Computed values

crystal	symmetry	system	functional	remark	result
monoclinic HfO2	P21/c	Si on Hf's site next to W on Hf's site, net spin 1 μB at charge +1 and 2 μB at charge 0, in a metastable form at charge +1	HISS	the host also self-traps holes; from an extrapolated curve; such barriers missed their lab check, and real ones can be far lower	E_b,p (classical, CC diagram, q = 0 before capture) 2.33 eV
GaAs (gallium arsenide)	-	H_{i}–Vac_{Ga} complex, net spin 1 μB at charge -1 and 0 μB at charge -2	DD-r2SCAN	from an extrapolated curve; such barriers missed their lab check, and real ones can be far lower	E_b,p (classical, CC diagram, q = -2 before capture) 0.48 eV